Computed values

GdBiCr$_2$O$_8$ (Imm2); r²SCAN+U shifted to the HSE06 gap; n$_a$(589 nm): 2.60; index of refraction along b at a wavelength of 589 nm: 2.75; refractive index n in the crystallographic c direction at λ = 589 nm: 2.56